Calculated properties

formula  space group  case  method  remark  result
cubic BAs  F-43m  interstitial Cu, in the growth that favours it most, with chemical potentials relative to the elements of -0.09 eV for Cu  r2SCAN with HSE06 band edges  a lower state may be missing; not checked against measurements  formation energy (charge +1, Fermi level at VBM) 2.77 eV; formation energy ΔEf with the Fermi level at the center of the bandgap 3.69 eV
electron-attachment-induced cleavage of vapor-phase MoCl₃Br into neutral MoCl₂Br and the atomic chlorine anion  -  -  CCSD(T)//ωB97X-D3(BJ)  not checked against measurements; some of this molecule's thresholds have a large triples correction  reaction threshold energy from thermochemistry at 0 K -0.16 eV